{"formula": "acid dissociation [Pb(NH2OH)(H2O)5]²⁺ ⇌ [Pb(NH2OH)(OH)(H2O)2]⁺ + 2 H2O + H⁺ in water", "case": "ligand, in any protonation state: hydroxylamine", "xc": "r2SCAN-D4/SMD//B3LYP-D4 with 12 explicit outer waters", "remark": "the same calculation in ωB97M-V/SMD missed its lab check; the method's mean absolute error on like measurements is 2.6 log units", "acid dissociation constant (pKa) at 25 °C": 6.4}
{"formula": "the aqueous equilibrium [Zr(O2)(OH)2(H2O)2] ⇌ [Zr(O2)(OH)3(H2O)]⁻ + H⁺", "case": "ligand, in any protonation state: peroxide", "xc": "ωB97M-V/SMD//B3LYP-D4 with 12 explicit outer waters", "remark": "this method missed its lab check; the method's mean absolute error on like measurements is 1.6 log units", "acid dissociation constant (pKa) at 25 °C": 4.2, "ΔrG° at 25 °C [kJ/mol]": 24.0}
{"formula": "acid dissociation [Ni(C3H2O4)(H2O)4] ⇌ [Ni(C3H2O4)(OH)(H2O)3]⁻ + H⁺ in water", "case": "ligand, in any protonation state: malonate", "xc": "PBE0-D3(BJ)/SMD//B3LYP-D4 with no outer waters and a literature proton hydration energy", "remark": "the same calculation in ωB97M-V/SMD missed its lab check; the method's mean absolute error on like measurements is 4.1 log units", "acid dissociation constant (pKa) at 25 °C": 15.4}
{"formula": "the aqueous equilibrium [AgCl(H2O)2] ⇌ [AgCl(OH)]⁻ + H2O + H⁺", "xc": "ωB97M-V/C-PCM//B3LYP-D4 with no outer waters and a literature proton hydration energy", "remark": "the same calculation in ωB97M-V/SMD missed its lab check", "acid dissociation constant (pKa) at 25 °C": 11.7}